wurtzite GaN (P63mc), Ag on Ga's site, charge 0, spin 1, about Cs symmetry, nucleus: Ga with 4 N at 1.94 to 1.95 Å, 1.94 Å from the atom with the most spin, mean of 2 alike, the lower in axial coupling's size of 2 such
functional: PBEsol on HSE06 geometries
quadrupole coupling eQVzz/h of ⁶⁹Ga: 7.78 MHz
net spin on the atom (in its Voronoi cell): 0.001 electrons